DFT results

We ran DFT-r2SCAN on Sr2Ni3PtGe4 in P-4m2, tetragonal and found that its elastic constant C11 is 158 GPa, its elastic constant C12 is 41.2 GPa, its elastic constant C13 is 82.0 GPa, its elastic constant C33 is 141 GPa, its elastic constant C44 is 60.2 GPa and its elastic constant C66 is 21.5 GPa.
When Cd(SH)2 in P-1, triclinic is calculated with r²SCAN + SOC, the SOC-induced valence-band spin splitting is 0.00 meV, the k-linear spin-splitting coefficient of the valence band is 0.00 eV Å, the magnitude of the conduction-band spin splitting is 0.00 meV and the spin-splitting parameter α of the conduction band is 0.00 eV Å.
We ran r²SCAN+rVV10 on C18H12 in P21/c, monoclinic and found that its calculated minimum direct band gap is 1.78 eV.
We ran DFT-r2SCAN on Mg3Ni in P42/mnm, tetragonal and found that its formation energy from the elements is -0.06 eV atom⁻¹.
We ran r²SCAN+rVV10 on C12H24MnN6O8 in P-1 and found that its E above hull is 132 meV per atom, its cohesive energy Ec is 4.51 eV atom⁻¹ and its calculated density is 1.59 g/cm³.
We ran r²SCAN+rVV10 on C21H23NO5S in P1, triclinic and found that its hole effective mass mh* at 6° to the [111] axis is 4.2 m₀ and its hole effective mass mh* at 15° to the [1−10] axis is 25 m₀.
When ScHf5 in Cm, monoclinic is calculated with DFT-r2SCAN, the intraband plasma frequency is 3.39 eV, the RMS Fermi velocity is 3.90 ×10⁵ m/s, the resistivity–mean free path product (ρλ) is 17.5 ×10⁻¹⁶ Ω m², the lowest Drude plasma frequency is 3.09 eV, the plasma frequency along the direction where it is highest is 3.77 eV and the resistivity scaling figure of merit ρλ for the best axis is 14.6 ×10⁻¹⁶ Ω m².
We ran DFT-r2SCAN on La3Ga3Ge2 in Cmcm, orthorhombic and found that its formation energy from the elements is -0.81 eV atom⁻¹.
When W5NiIr6 in Immm, orthorhombic is calculated with DFT-r2SCAN, the average net Bader charge per W atom is 0.97 e, the average net Bader charge per Ni atom is 0.11 e and the average net Bader charge per Ir atom is -0.82 e.
When Ca5Si3 in I4/mcm, tetragonal is calculated with DFT-r2SCAN, the elastic constant C11 is 89.2 GPa, the elastic constant C12 is 24.9 GPa, the elastic constant C13 is 25.9 GPa, the elastic constant C33 is 61.9 GPa, the elastic constant C44 is 30.5 GPa and the elastic constant C66 is 47.0 GPa.
When Y3Mg2Ir2PdZn in Amm2, orthorhombic is calculated with DFT-r2SCAN, the interband part of Im ε(ω) at a photon energy of 3 eV is 13 and the interband part of Im ε(ω) at a photon energy of 5 eV is 5.3.
When Ca2PdPt3Sn4 in P-4m2, tetragonal is calculated with DFT-r2SCAN, the optical absorption per unit volume of a small spherical particle in water between 400 and 700 nm is 32 μm²/μm³ and the optical absorption per unit volume of a small spherical particle in water between 700 and 1350 nm is 4.9 μm²/μm³.